First-principles data

With r2SCAN+D4, we obtain for the (10-10) surface of wurtzite HgTe in P63mc (16.0 Å film) an electron affinity of 4.56 eV. In the lab, HgTe (F-43m) shows an electron affinity of 5.5 eV.

With DFT (PBE), we obtain for a 2D form of GST124 an electron affinity of 4.15 eV.

Calculations on the (0001) surface plane of 4H-germanium (6.7 Å film, hydrogen-capped) with DFT-LDA yield an electron affinity of 3.24 eV.

Calculations on the (100) surface plane of ordered Sn0.5Ge0.5O2 in P-42_1m, #113 (9.2 Å film) with PBE0@PBE yield an electron affinity of 5.74 eV.

Calculations on the (010) surface plane of ordered Hf0.5Ti0.5S2 in Cmmm, #65 (16.8 Å film) with DFT (r2SCAN) yield an electron affinity of 6.08 eV.

Calculations on the (110) surface plane of beta-gallium nitride (8.0 Å film) with DFT (PBEsol) yield an electron affinity of 4.27 eV. When GaN (wurtzite, P63mc) is measured, the electron affinity is 4.1 eV (298 K).

With DFT (PBEsol), we obtain for the (110) surface plane of vacancy-ordered double perovskite cesium hexabromoplatinate (15.0 Å film) an electron affinity of 5.09 eV.

Calculations on the (001) surface of tetragonal scheelite BiVO4 in I41/a (11.6 Å film) with DFT-LDA yield an electron affinity of 5.43 eV.